compound, space group, system, theory, remark, result, observed
GdBiTe (gadolinium bismuth telluride), P4/nmm, "temperature: 300, grain: 50, mass of: Bi, mass: 52.2", "Boltzmann equation in r2SCAN, with Bi's mass set to 52.2", -, "average phonon linewidth-to-frequency ratio at 300 K from the r2SCAN Boltzmann transport equation with the mass of one element modified 1.35 %; wave-like tunneling fraction of the lattice thermal conductivity at 300 K from the Boltzmann transport equation in r2SCAN with the mass of one element altered 3.11 %; 4-phonon to total scattering rate ratio τ_4ph⁻¹/τ_tot⁻¹ for heat-carrying modes with one element's mass rescaled (phonon BTE, r2SCAN, 300 K) 12.2 %; phonon mean free path at 50% cumulative lattice thermal conductivity at 300 K (BTE, r2SCAN, one element's mass changed) 14.3 nm", -
WPt2, Immm, -, DFT (r2SCAN), -, average volume per atom 15.2 Å³ per atom, -
KNb₃O₈ (potassium triniobate), P2₁/c, -, DFT (r2SCAN), -, "fraction of the positive contribution to thermal expansion canceled by modes with negative Grüneisen parameters at 300 K (r2SCAN) 3 %; orientationally averaged coefficient of linear thermal expansion αL at 300 K from fully quasiharmonic r²SCAN calculations 9.9 10⁻⁶/K; thermoelastic relaxation strength ΔTE (r²SCAN, T = 300 K) 6.90 parts per thousand", -
LiNbO3-type zinc metastannate, R3c, -, DFT (r2SCAN), -, "κL along a at 300 K (BTE, r2SCAN) 7.69 W m⁻¹ K⁻¹; lattice thermal cond. κ_latt ∥ b (T = 300 K, r2SCAN, Boltzmann eq.) 7.69 W m⁻¹ K⁻¹; κL along c at 300 K (r2SCAN-BTE) 8.82 W m⁻¹ K⁻¹; mean free path above which phonons carry half of the heat at 300 K (Boltzmann transport, r²SCAN) 59.8 nm; lattice contribution to the thermal conductivity at 300 K (directional average, single isotope per element, r2SCAN + BTE) 8.17 W m⁻¹ K⁻¹; Γ_4ph/Γ_total of heat-carrying phonons at 300 K (r2SCAN, BTE) 12.0 %", -
CaMnSnO₄ (calcium manganese tin oxide), Imma, -, r2SCAN+U, -, density ρ 4.81 g/cm3; energy relative to competing phases 52 meV per atom, -
U₂Tc intermetallic, Cmmm, -, DFT (r2SCAN), -, average volume per atom 18.8 Å³ per atom, -
Cr2 O7 Si2, C2/m, -, r2SCAN+U+rVV10, -, largest site-resolved magnetic moment 2.45 μ_B; magnetization 0.00 T; energy advantage of parallel spin alignment over the best alternative arrangement -3.6 meV per magnetic atom, -
SrSn2O3, P21/c, -, DFT (r2SCAN), -, net magnetization 0.00 Bohr magnetons per atom, -
ilmenite magnesium titanate, -, -, "MPB, on r2SCAN with the gap of HSE06", -, shortest wavelength with anomalous dispersion in a waveguide 628 nm, -
FePd₁₅Cu₄ intermetallic, P4/mmm, -, "Meep, on r2SCAN", -, wire-grid polarisation extinction ratio for 193 nm light 7.3 dB; wire grid polarizer transmission (193 nm) 21 %, -
Fe₁₃Ge₃ (iron germanide), Pm3̄m, -, OFR2, -, computed electronic band gap 0.00 eV, -
La3 N2 S1, P3̄m1, -, DFT (r2SCAN), -, "electron–phonon coupling constant times mean square phonon energy (r2SCAN, including any spin–orbit correction) 217 meV²; Allen–Dynes logarithmic average frequency 21.0 meV", -
CaZrAs₂ (calcium zirconium arsenide), R3̄m, -, DFT (r2SCAN), -, formation energy from the elements -1.41 eV atom⁻¹, -
Mg2 S2 Se1 Zn1, Cmc2₁, -, G0W0 with spin-orbit coupling, -, computed electronic band gap 4.50 eV, -
RbCuHfTe3, P21/m, (100) surface, DFT (r2SCAN), -, ionisation energy 4.14 eV, -
Ca1 O7 Si2 Zr1, C2, -, hybrid DFT (HSE06), -, largest eigenvalue of the HSE06 κl tensor at 300 K 4.16 W m⁻¹ K⁻¹, -
ZrTi₂O₆ (zirconium titanium oxide), P1, -, DFT (r2SCAN), without LO-TO splitting, highest phonon wavenumber at q = 0 (without LO–TO splitting) 805 cm^-1, -
B1 Mg1 Na1 O3, C2/m, -, r2SCAN+rVV10, -, density ρ 3.02 g/cm3; crystal binding energy relative to isolated atoms 5.62 eV atom⁻¹, -
MgCr₂Te₄ (magnesium chromium telluride), Fd3̄m, (3 1 0) surface plane, DFT (r2SCAN), -, surface energy σ 0.54 J/m^2, -
orthorhombic samarium aluminate, -, -, DFT (r2SCAN), -, density ρ 7.17 g/cm3; energy relative to competing phases -39 meV per atom, "density = 7.161 g/cm³ (perovskite, from unit-cell volume)"
Ga3O3(AsO4), R3m, -, r2SCAN+rVV10, -, formation energy from the elements -1.86 eV atom⁻¹, -
α-Y2Si2O7, P-1, -, DFT (r2SCAN), -, formation energy from the elements -3.48 eV atom⁻¹, -
RbSH (rubidium hydrosulfide), P2₁/m, -, DFT (r2SCAN), -, net magnetization 0.00 Bohr magnetons per atom, -
HfZrMo2, Fm-3m, -, DFT (r2SCAN), -, bulk modulus 154 GPa, -